First-principles data

Within DFT-LDA, ZnCo5Al3Si6 [P31m, trigonal] (far pair) is found to have a density of states within about 0.4 eV of the Fermi level of 0.234 states/eV per atom.
Pt3AgCu4 [Pmm2] was studied in r2SCAN meta-GGA, where its volume equals 14 Å³ per atom.
Within r2SCAN meta-GGA, a neutral silicon vacancy defect (site 2 of 2) in Zr2NiSi3 [Fmmm, orthorhombic] (24-atom cell, from the pure elements) is found to have a formation energy of 2.0 eV.
MoFe4 [P-1, triclinic] was studied in r2SCAN meta-GGA (remark: doubtful), where its volume equals 12 Å³ per atom.
Within mBEEF, a neutral Pd vacancy in Pd2InO4 [I41/a] (28-atom cell) is found to have a density of states within about 0.4 eV of the Fermi level of 0.551 states/eV per atom.
The (001) surface of WCrB [Pnma] (10.6 Å film) was studied in r2SCAN meta-GGA, where its mean distance to the nearest neighbour equals 2.181 Å, its distance between the film's outermost nuclei equals 9.152 Å and its shortest distance between two atoms equals 2.080 Å.
a WTi2SiC4(11-20) slab [P3m1, trigonal] (8.1 Å film) was studied in r2SCAN meta-GGA, where its mean distance to the nearest neighbour equals 1.927 Å, its distance between the film's outermost nuclei equals 6.731 Å and its shortest distance between two atoms equals 1.774 Å.
Within DFT (PBEsol), ZrNiSi [P4/nmm, tetragonal] is found to have an elastic constant C33 of 308.9 GPa, an elastic constant C44 of 97.59 GPa, a Poisson's ratio (Hill average) of 0.262, a longitudinal speed of sound in a polycrystal of 6.680 km/s, a transverse speed of sound in a polycrystal of 3.794 km/s and an elastic Debye temperature of 511.2 K.
A neutral silver vacancy defect in Sr5Pd2Ag [Fmmm, orthorhombic] (32-atom cell, from the pure elements) was studied in SevenNet-0 (machine-learned potential), where its formation energy equals 0.7 eV.
Gold at the silver position in AgC4N3 [Ima2, orthorhombic] (1 in 6) was studied in r2SCAN+D3(BJ)-ATM (remark: doubtful: the cell isn't fully relaxed), where its computed widest gap near the Fermi level equals 3.106 eV and its computed gap between filled and empty levels equals 3.106 eV.
The (11-20) surface of K4MgCdSn2 [P-6m2] (7.8 Å film) was studied in r2SCAN+rVV10, where its ionization potential equals 2.6 eV.
Within HSE12, a Na4AgCl5(11-20) slab [R-3m, rhombohedral] (7.9 Å film) is found to have an electron affinity of 1.9 eV.
Within DFT-LDA, KOsOBr4 [C2/m, monoclinic] is found to have a net magnetic moment of 0.0 μB per atom.
Within DFT (PBEsol), a neutral titanium vacancy defect in Ti2Cr2GaS8 [Imm2, orthorhombic] (26-atom cell, from the pure elements) is found to have a formation energy of 5.1 eV.
Within DFT (PBEsol), ordered Sc2Sn0.5Ge0.5O2 [Cmmm, orthorhombic] is found to have a reflectance at 589 nm of 23.60 %, a refractive index at 589 nm of 2.070, an extinction coefficient at 589 nm of 1.189, a refractive index at 193 nm of 1.387 and an extinction coefficient at 193 nm of 1.195.
Within WC, a Co2N(11-20) slab [P-31m, trigonal] (6.9 Å film) (remark: doubtful) is found to have a density of states within about 0.2 eV of the Fermi level of 1.185 states/eV per atom, a spin polarisation near the Fermi level of -27.05 % and a largest spin moment on one atom of 0.991 μB.
Within SCAN+rVV10, a WIr2Al(1 1 0) slab [P4/mmm, tetragonal] (6.0 Å film) is found to have a computed band gap of 0.0 eV.
A neutral scandium-on-palladium antisite defect in Sc5PdGa4 [P4/mmm, tetragonal] (40-atom cell, from the pure elements) was studied in r2SCAN meta-GGA, where its formation energy equals 2.6 eV.
A (001)-oriented film of NiFe2Se4 (about 10 Å thick) was studied in DFT (PBEsol), where its density of states within about 0.2 eV of the Fermi level equals 0.921 states/eV per atom, its spin polarisation near the Fermi level equals -20.18 % and its largest spin moment on one atom equals 2.088 μB.
The (110) surface of La3AuS6 [P-1] (7.1 Å film) was studied in HISS+SOC, where its electron affinity equals 4.1 eV.
Within HSE06 hybrid DFT, ordered Mg0.25Zn0.75Rh [R-3m, rhombohedral] (remark: doubtful: it includes the strain energy of another functional's geometry) is found to have a formation energy of -0.6 eV per atom.
Li3Ag6Au2 [C2/m] was studied in vdW-DF-cx (remark: doubtful: it includes the strain energy of another functional's geometry), where its energy of mixing from Li3Au8 and Li3Ag8 in the C2/m structure equals -22.27 meV/atom.
a Mn2FeAs(1 1 0) slab [F-43m, cubic] (4.0 Å film) was studied in PBEsol+DMFT, where its largest lasting moment of a d shell in the paramagnet equals 3.802 μB and its largest instantaneous moment of a d shell equals 3.901 μB.
ordered YSc2.5Al0.5N4 [C2/m, monoclinic] was studied in r2SCAN meta-GGA, where its computed widest gap near the Fermi level equals 0.584 eV and its computed gap between filled and empty levels equals 0.584 eV.
Ag3O4 [P21/c, monoclinic] was studied in DFT (PBEsol), where its density of states within about 0.4 eV of the Fermi level equals 0.437 states/eV per atom.
Within DFT (PBEsol), a Ru3RhPt2(11-20) slab [P3m1, trigonal] (5.4 Å film) is found to have a surface energy of 3.1 J/m².
Within DFT (PBEsol), antimony at the tellurium position (site 5 of 6) in MgCd4ZnTe6 [P3m1, trigonal] (4.17% Sb) (remark: doubtful: the moment doesn't fit the electron count, so bands are partly filled on this k-mesh) is found to have a net spin moment of the cell of 0.556 μB and a largest spin moment on one atom of 0.128 μB.
Within DFT (PBEsol), KLiCdO2 [C2/m, monoclinic] is found to have a mean electronic relative permittivity of 3.856 and a long-wavelength refractive index (mean over directions) of 1.964.
Ta substituting for Nb in NbVMo6 [P4/mmm] (1 in 4) was studied in BEEF-vdW, where its density of states within about 0.4 eV of the Fermi level equals 0.566 states/eV per atom.
Within OFR2, C40 VSi2 [P6222, hexagonal] is found to have a density of states within about 0.2 eV of the Fermi level of 0.565 states/eV per atom.
Within HSE06 hybrid DFT, a Mo4AlS8(0 0 1) slab [I-4m2, tetragonal] (4.8 Å film) is found to have a computed band gap of 0.9 eV.
In4B4P2Sb3As3 [Fmm2, orthorhombic] was studied in PET-OMAD-S (machine-learned potential), where its volume equals 21 Å³ per atom.